We ran PBEsol ΔSCF on r²SCAN geometries on H in an interstitial position complexed with Hf-site Ca in monoclinic HfO₂ [No. 14] (charge -1, atom: Ca with 1 H at 2.17 Å and 7 O at 2.24 to 2.37 Å, part of the defect) (remark: such values missed their lab check, which had only other elements) and found that its Ca 2p core-level binding energy shift relative to substitutional Ca on the Hf site in charge state -2 is 0.39 eV.